Computed values

formula	symmetry	case	theory	remark	isotropic hyperfine constant a_iso of ¹³⁹La [MHz]	axial component T of the ¹³⁹La A-tensor (A∥ = a_iso + 2T) [MHz]
hexagonal La2O3	P-3m1	Ge on La's site next to Si on La's site, charge -1, spin 1/2, about C1 symmetry, nucleus: La with 7 O at 2.32 to 2.75 Å, 3.86 Å from the atom with the most spin	HSE06	this charge is never the stable one; the isotropic part lacks core polarization	9.46	1.68